With MACE-MPA-0 (machine-learned potential), we obtain for EuZrO2S (P4/mmm, #123) a polycrystalline shear modulus in the Voigt-Reuss-Hill approximation of 46.29 GPa, an aggregate Young's modulus Y (VRH) of 117.2 GPa, a single-crystal elastic constant C11 of 258.5 GPa, a single-crystal elastic constant C12 of 83.39 GPa, a single-crystal elastic constant C13 of 30.16 GPa and a single-crystal elastic constant C33 of 81.90 GPa.

Calculations on SnGe (F-43m) with PET-OMat-S (machine-learned potential) yield a polycrystalline shear modulus in the Voigt-Reuss-Hill approximation of 27.12 GPa, an aggregate Young's modulus Y (VRH) of 67.35 GPa, a single-crystal elastic constant C11 of 67.76 GPa, a single-crystal elastic constant C12 of 31.29 GPa and a single-crystal elastic constant C44 of 35.39 GPa.